Calculated properties

Po2TeSe6 [C2/m]; r²SCAN+D4; density: 6.38 g/cm³; energy above competing phases: -36 meV/atom
Be2Si2As3P [C2]; DFT-r2SCAN; density: 3.73 g/cm³; energy above competing phases: 4 meV/atom; cohesive energy: 3.95 eV/atom
YZr2N3 [P-3m1]; r²SCAN+rVV10; density: 6.83 g/cm³; energy above competing phases: 10 meV/atom; cohesive energy: 7.15 eV/atom; states at Fermi level: 0.26 per eV per atom
Cs24Pr8BiSb15O48 [P3m1]; DFT-r2SCAN; density: 5.26 g/cm³; energy above competing phases: -1 meV/atom